formula	symmetry	theory	electronic DOS in a window of about ±0.2 eV centered on the Fermi energy [states/eV per atom]	mean magnitude of the group velocity on the Fermi surface [10⁵ m/s]	direction-averaged Drude plasma frequency [eV]	ω_p (basal plane) [eV]	Drude plasma energy ħω_p along the c axis [eV]	ρ_0λ averaged over transport directions [10⁻¹⁶ Ω m²]
YCuAs	P-6m2	GGA-PBEsol	0.484	4.612	4.056	4.142	3.877	14.65